Calculated properties

Formula & Symmetry & Case & Functional & Result \\
\hline
Mo$_3$Nb$_4$Pt & Pmmm & - & DFT-r2SCAN & density of states within about 0.2 eV of the Fermi energy 0.646 states/eV per atom \\
Al$_3$Co$_4$Sn & P4/mmm & - & DFT-HSE06 & density of states within about 0.2 eV of the Fermi energy 0.206 states/eV per atom; Voigt–Reuss–Hill shear modulus 85.85 GPa; VRH-averaged elastic modulus E 224.3 GPa; C$_{11}$ 381.3 GPa; C$_{12}$ 89.43 GPa; C$_{13}$ 116.8 GPa \\
InSn$_2$Ti$_6$ & P-62m & - & AM05 & density of states within about 0.2 eV of the Fermi energy 0.839 states/eV per atom \\
ScZnZr$_2$ & I-4m2 & - & DFT (LDA) & density of states within about 0.2 eV of the Fermi energy 1.055 states/eV per atom; average Fermi velocity 2.673 10⁵ m/s \\
Co2HfGe2 & I4/mmm & - & HSE12s & density of states within about 0.2 eV of the Fermi energy 0.311 states/eV per atom \\
Hf$_2$Rh$_3$Ti & P4/mmm & - & DFT (LDA) & density of states within about 0.2 eV of the Fermi energy 0.964 states/eV per atom \\
CSiV$_2$ & Pmn2$_1$ & using the Mo$_2$CSi cell parameters & optB88-vdW & density of states within about 0.2 eV of the Fermi energy 0.596 states/eV per atom \\
A7 elemental antimony & - & biaxially strained by +1.5% in the (10-10) plane & HSE12s & density of states within about 0.2 eV of the Fermi energy 0.052 states/eV per atom; E$_{strained}$ − E$_{unstrained}$ 2.495 meV/atom; mean in-plane normal stress in the tension-positive convention 0.892 GPa \\
Mo$_2$TiV & F-43m & - & AM05 & density of states within about 0.2 eV of the Fermi energy 1.260 states/eV per atom; average Fermi velocity 4.456 10⁵ m/s \\
W2Nb & Cmcm & +2.4% biaxial strain in the (100) plane & rMS-RPBEl & density of states within about 0.2 eV of the Fermi energy 0.460 states/eV per atom \\
NiPdTi$_5$V & Pmm2 & biaxially strained by +1.5% in the (100) plane & DFT-PBEsol & density of states within about 0.2 eV of the Fermi energy 1.138 states/eV per atom; E$_{strained}$ − E$_{unstrained}$ 5.745 meV/atom; mean in-plane normal stress in the tension-positive convention 4.089 GPa \\
BaGa$_2$Ni & R-3m & using the BaIrGa$_2$ cell parameters & DFT-HSE06 & density of states within about 0.2 eV of the Fermi energy 0.668 states/eV per atom; average Fermi velocity 4.744 10⁵ m/s \\
PtSiTi & P6$_3$mc & using the TiCoSi cell parameters & DFT-PBEsol & density of states within about 0.2 eV of the Fermi energy 0.359 states/eV per atom; orientationally averaged unscreened plasma frequency 3.136 eV; Drude ħω_p (ab-plane component) 3.300 eV; c-axis Drude plasma frequency 2.781 eV; ⟨ρλ⟩ (orientational average) 20.74 10⁻¹⁶ Ω m²; basal-plane ρλ 22.62 10⁻¹⁶ Ω m² \\
ZnIn2 & I4/mcm & - & DFT-PBEsol & density of states within about 0.2 eV of the Fermi energy 0.372 states/eV per atom; orientationally averaged unscreened plasma frequency 8.754 eV; Drude ħω_p (ab-plane component) 8.591 eV; c-axis Drude plasma frequency 9.069 eV; ⟨ρλ⟩ (orientational average) 8.997 10⁻¹⁶ Ω m²; basal-plane ρλ 9.441 10⁻¹⁶ Ω m² \\
Ge$_3$Pb$_2$Si & Cm & using the Sn$_2$SiGe$_3$ cell parameters & PBEsol+SOC & density of states within about 0.2 eV of the Fermi energy 0.093 states/eV per atom \\
gamma-TiAl & P4/mmm & - & r2SCAN+rVV10 & density of states within about 0.2 eV of the Fermi energy 0.804 states/eV per atom; average Fermi velocity 4.055 10⁵ m/s \\
Mg2LuAg & F-43m & - & MS2 & density of states within about 0.2 eV of the Fermi energy 0.588 states/eV per atom; average Fermi velocity 4.984 10⁵ m/s \\
MoNiTi & I4mm & - & DFT-r2SCAN & density of states within about 0.2 eV of the Fermi energy 0.934 states/eV per atom; average Fermi velocity 2.719 10⁵ m/s; orientationally averaged unscreened plasma frequency 4.106 eV; Drude ħω_p (ab-plane component) 4.121 eV; c-axis Drude plasma frequency 4.074 eV; ⟨ρλ⟩ (orientational average) 11.73 10⁻¹⁶ Ω m² \\
Ge$_3$Y & Cmcm & - & rev-vdW-DF2 & density of states within about 0.2 eV of the Fermi energy 0.335 states/eV per atom \\
CHfSV & P-6m2 & using the HfNbCS cell parameters & vdW-DF2 & density of states within about 0.2 eV of the Fermi energy 0.605 states/eV per atom \\
Ag$_4$Si & Cmmm & using the Pd$_4$Si cell parameters & DFT-r2SCAN & density of states within about 0.2 eV of the Fermi energy 0.289 states/eV per atom; orientationally averaged unscreened plasma frequency 7.905 eV; ⟨ρλ⟩ (orientational average) 9.163 10⁻¹⁶ Ω m² \\
As$_3$Ge$_2$PSn$_2$ & C2 & - & DFT-PBEsol & density of states within about 0.2 eV of the Fermi energy 0.289 states/eV per atom \\
TiZrNb2Si2 & I4mm & - & DFT-HSE06 & density of states within about 0.2 eV of the Fermi energy 0.421 states/eV per atom \\
CdS$_2$Sc & R-3m & - & DFT-PBEsol & density of states within about 0.2 eV of the Fermi energy 0.649 states/eV per atom; average Fermi velocity 3.181 10⁵ m/s; Voigt–Reuss–Hill shear modulus 31.27 GPa; VRH-averaged elastic modulus E 79.83 GPa; C$_{11}$ 119.2 GPa; C$_{12}$ 38.06 GPa \\